Calculated properties

Compound, Case, Theory, Remark, Result
interstitial oxygen in amorphous indium gallium zinc oxide (In:Ga:Zn = 2:1:1), "at a site where it rests at charge 0 as a peroxide ion, with O bonded to In at 2.25 Å, In at 2.34 Å, and O bonded to In at 2.23 Å, In at 2.29 Å, In at 2.30 Å, Fermi level at the conduction band minimum, against ½O2", HSE06 (relaxed in HSE06), "a learned potential made the glass; not checked against measurements, and a related check on crystals missed; one site in one model; a lower form of another sort isn't counted", formation energy in charge state -1 0.47 eV
an isolated pair of neutral C and Ag atoms, "lowest electronic state found, positive if the Ag end is positive", scalar-relativistic r2SCAN, -, electric dipole moment at an internuclear distance of 0.45 Å -1.38 D; electric dipole moment at an internuclear distance of 0.5 Å -1.93 D; electric dipole moment at an internuclear distance of 0.6 Å -3.60 D; electric dipole moment at an internuclear distance of 0.7 Å -3.05 D; electric dipole moment at an internuclear distance of 0.8 Å -2.73 D; electric dipole moment at an internuclear distance of 0.9 Å -2.31 D
wurtzite GaN with Zn on 8.33% of the cation sites and Si on 8.33% of the cation sites, "(0001) film at -2% biaxial strain, one quasi-random Ga40Zn4Si4N48 cell, single domain", DFT-r2SCAN, not checked against measurements, "piezoelectric stress coefficient e33 0.45 C/m2; piezoelectric stress coefficient e31 -0.63 C/m2; piezoelectric stress coefficient e15 -0.38 C/m2; piezoelectric modulus e31,f of a laterally clamped film -0.74 C/m2"
gas-phase dissociative ionization e⁻ + MgCl(OtBu) → Mg(OtBu) + Cl⁺ + 2 e⁻, -, B2GP-PLYP-D3(BJ)//ωB97X-D3(BJ), not checked against measurements, reaction threshold energy from thermochemistry at 0 K 17.61 eV
α-cristobalite SiO2(101) with 4.9 single silanols per nm², "surface Si atom (bonded to 3 O, and to Al of the adsorbate; 1.7 Å below the adsorbate-free surface's top heavy atom) beside reacted AlCl (turned into AlClHO (with OH from the slab, on O and Si)), coverage 0.61 per nm²", r2SCAN on r2SCAN+rVV10 geometries, other products may be lower, "initial-state Bader charge of Si (no core hole) 1.83 e; final-state Bader charge of Si, including the core-hole charge 2.11 e"
HCOOH adsorbed on the clean Mo(110) surface, "undissociated, 0.89 molecules/nm²", vdW-DF2, -, shortest C_ads–Mo_surf bond distance 2.25 angstrom
parallel bilayer of BN midway between Ab Bc and Ab Ca stacking, "stacking written from the bottom layer up, anion sites capitalized", r2SCAN+rVV10, not checked against measurements, energy relative to Ab Bc stacking 4.52 meV per unit cell; interlayer distance between facing atomic planes 3.331 angstrom
single gas-phase pair of neutral Cu atoms, lowest-energy electronic state found, scalar-relativistic r2SCAN, -, relative energy E_rel of the second-lowest vs. the lowest electronic configuration found at 0.25 Å 0.41 eV; relative energy E_rel of the second-lowest vs. the lowest electronic configuration found at 0.7 Å 0.41 eV; relative energy E_rel of the second-lowest vs. the lowest electronic configuration found at 0.8 Å 0.91 eV; relative energy E_rel of the second-lowest vs. the lowest electronic configuration found at 0.9 Å 0.58 eV; relative energy E_rel of the second-lowest vs. the lowest electronic configuration found at 1 Å 0.06 eV; relative energy E_rel of the second-lowest vs. the lowest electronic configuration found at 1.1 Å 0.12 eV